When LiZnN (space group P-43m) is calculated with GGA-PBE, the compression modulus is 100 GPa.
In experiments on VN (B1, Fm-3m), the bulk modulus is 268 GPa (film on MgO substrate, may not reflect bulk value). When rock-salt VN (space group Fm-3m) is calculated with DFT-LDA, the compression modulus is 364 GPa.
Experiment gives CsAlSiO4 (ABW framework type zeolite, orthorhombic, Pna21) a bulk modulus of 42 GPa (298 K, third-order Birch-Murnaghan fit, synchrotron powder X-ray diffraction). We ran SevenNet-l3i5 (machine-learned potential) on CsAlSiO4 (space group Pnc2) and found that its compression modulus is 56 GPa.
When In4P3N (space group P-43m) is calculated with DFT-LDA, the compression modulus is 82 GPa.
We ran DFT-LDA on ordered Ga0.5Al0.5Sb (space group P-4m2) and found that its compression modulus is 56 GPa.
We ran MACE-MPA-0 (machine-learned potential) on Ti6ZnAlC2 (space group P4/mmm) and found that its compression modulus is 140 GPa.
When BaPbRu2O6 (space group Imm2) is calculated with SevenNet-0 (machine-learned potential), the compression modulus is 133 GPa.
We ran PBE+D3(BJ) on KNaLi2Se2 (space group P4mm) and found that its compression modulus is 30 GPa.